Simulation summary

ordered Si₀.₅Sn₀.₅ in P6₃mc, #186, (0001) in-plane biaxial strain of +2% by r2SCAN => strain energy 9.871 meV atom⁻¹, average in-plane stress (tensile positive) 2.803 GPa